- aqueous-phase hydrolysis of the Si-Sn linkage by water in the SiF3-SnH3 cluster representing SiGeSn, 3 further explicit waters, in pure water, associative path: ωB97M-V/SMD//B3LYP-D4 (remark: this method missed its lab check) ΔG(isolated reactants → H-transfer TS4) at 25 °C 36.3 kJ/mol, Gibbs free energy change from the separated reactants to the product complex at 25 °C -67.6 kJ/mol
- aqueous cleavage of the Hf-O bond of Hf(OH)3-OTi(OH)3 (a cluster model of doped or mixed HfO2) by HF2⁻, 3 further explicit waters, etchant at 1 mol/L, a path on which the metal first binds the new group: LC-ωPBE-D3(BJ)/SMD//B3LYP-D4 (remark: this method missed its lab check; includes the metal's uptake of water; the metal may hold too few waters; forms with a further bridge, which can be much lower, were left out) TS4 Gibbs energy ΔG referenced to the separate reactants at 25 °C (Hf–O bond rupture) -48.5 kJ/mol, Gibbs free energy change from the separated reactants to the product complex at 25 °C -86.6 kJ/mol
- the aqueous cleavage of the Ge-Si bond of Ge(SiH3)F2-SiH3 (a cluster model of SiGe) by F⁻, 3 further explicit waters, etchant at 1 mol/L, associative path: PBE0-D3(BJ)/SMD//B3LYP-D4 (remark: this method missed its lab check; in ωB97M-V/SMD it lies below a neighboring minimum, so is no barrier from that side) ΔG(isolated reactants → H-transfer TS4) at 25 °C 126.5 kJ/mol
- aqueous Si-O bond rupture in the SiF3-OSi(NH2)3 cluster model of Si oxynitride with F⁻ as the etching species, 3 further explicit waters, etchant at 1 mol/L, associative path: ωB97M-V/C-PCM//B3LYP-D4 (remark: this method missed its lab check) TS4 Gibbs energy ΔG referenced to the separate reactants at 25 °C (Si–O bond rupture) 22.1 kJ/mol, Gibbs free energy change from the separated reactants to the product complex at 25 °C -15.9 kJ/mol
- aqueous Si-O scission with F⁻ as the etching species (Si(OH)F2-OSiH3 cluster for SiO2), 3 further explicit waters, etchant at 1 mol/L, associative path: ωB97M-V/SMD//B3LYP-D4 (remark: this method missed its lab check) TS4 Gibbs energy ΔG referenced to the separate reactants at 25 °C (Si–O bond rupture) 33.1 kJ/mol, Gibbs free energy change from the separated reactants to the product complex at 25 °C -7.4 kJ/mol
- the aqueous cleavage of the Si-N bond of Si(NH2)2F-NHSiH3 (a cluster model of silicon nitride) by acetic acid, 3 further explicit waters, etchant at 1 mol/L, associative path: LC-ωPBE-D3(BJ)/SMD//B3LYP-D4 (remark: this method missed its lab check) Gibbs energy of the Si–O bond-forming transition state TS4 referenced to infinitely separated reactants at 25 °C -14.5 kJ/mol, free energy ΔG of the fourth reaction intermediate referenced to infinitely separated reactants (adduct, 25 °C) -47.4 kJ/mol, Gibbs free energy of the fifth intermediate (adduct) relative to the separated reactants at 25 °C -14.6 kJ/mol, Gibbs energy of the sixth transition state relative to the separated reactants (H transfer, 25 °C) -10.9 kJ/mol, Gibbs free energy of intermediate 6 (adduct) relative to the separated reactants at 25 °C -15.0 kJ/mol, Gibbs energy of the seventh transition state relative to the separated reactants (Si-N breaks, 25 °C) 5.1 kJ/mol
- Si-O bond breaking by HF2⁻(aq) in SiO2 modeled as a Si(OH)F2-OSiH3 cluster, 6 further explicit waters, etchant at 1 mol/L, associative path: ωB97M-V/C-PCM//B3LYP-D4 (remark: this method missed its lab check) TS4 Gibbs energy ΔG referenced to the separate reactants at 25 °C (Si–O bond rupture) 5.1 kJ/mol, Gibbs free energy change from the separated reactants to the product complex at 25 °C -11.9 kJ/mol
- Si(NH2)3-NHSiF3 + H3O⁺ acid hydrolysis reaction in water (Si–N cleavage, silicon nitride cluster model), 3 further explicit waters, etchant at 1 mol/L, associative path: LC-ωPBE-D3(BJ)/SMD//B3LYP-D4 (remark: this method missed its lab check) free energy of TS4 (3 hydrogen transfers) relative to the isolated reactants at 25 °C -29.8 kJ/mol, free energy ΔG of the fourth reaction intermediate referenced to infinitely separated reactants (adduct, 25 °C) -111.5 kJ/mol, Gibbs energy of the fifth transition state relative to the separated reactants (Si-N breaks and H transfer, 25 °C) 4.2 kJ/mol, Gibbs free energy change from the separated reactants to the product complex at 25 °C -101.5 kJ/mol
- Si–O bond cleavage by aqueous F⁻ in SiF3-OGe(OH)3 (a cluster model of SiGe oxide), 3 further explicit waters, etchant at 1 mol/L, associative path: LC-ωPBE-D3(BJ)/SMD//B3LYP-D4 (remark: this method missed its lab check) TS4 Gibbs energy ΔG referenced to the separate reactants at 25 °C (Si–O bond rupture) -2.3 kJ/mol, Gibbs free energy change from the separated reactants to the product complex at 25 °C -23.0 kJ/mol
- the aqueous cleavage of the Si-N bond of Si(NH2)F2-NHSiH3 (a cluster model of silicon nitride) by water, 3 further explicit waters, in pure water, associative path: ωB97M-V/SMD//B3LYP-D4 (remark: this method missed its lab check) Gibbs energy of the Si–O bond-forming transition state TS4 referenced to infinitely separated reactants at 25 °C 8.8 kJ/mol, free energy ΔG of the fourth reaction intermediate referenced to infinitely separated reactants (adduct, 25 °C) 0.9 kJ/mol, free energy ΔG of the fifth activated complex (2 hydrogen transfers) relative to the separate reactants at 25 °C 25.9 kJ/mol, Gibbs free energy of the fifth intermediate (adduct) relative to the separated reactants at 25 °C -45.0 kJ/mol, ΔG(TS6, Si–N cleavage) vs. separated reactants at 25 °C -24.5 kJ/mol, Gibbs free energy change from the separated reactants to the product complex at 25 °C -56.0 kJ/mol
- hydrolytic Si–N scission mediated by aqueous H3PO4 in a SiF3-NHSiH3 cluster representing silicon nitride, 3 further explicit waters, etchant at 1 mol/L, associative path: r2SCAN-D4/SMD//B3LYP-D4 (remark: this method missed its lab check; in ωB97M-V/SMD it lies below a neighboring minimum, so is no barrier from that side) ΔG(isolated reactants → H-transfer TS4) at 25 °C -40.3 kJ/mol
- the aqueous oxidation of the Ge-Si bond of Ge(SiH3)(OH)2-SiH3 (a cluster model of SiGe) by H2O2 with HF, 3 further explicit waters, etchant at 1 mol/L, its parts already together, multistep oxidation: PBE0-D3(BJ)/SMD//B3LYP-D4 (remark: this method missed its lab check; no saddle was found, so a constrained structure stands in for it) Gibbs energy of the Si–O bond-forming transition state TS4 referenced to infinitely separated reactants at 25 °C 35.4 kJ/mol